Calculated properties

PET-OMat-S (machine-learned potential) gives rhombohedral perovskite AlBiO3 an atomic volume of 11 Å3/atom.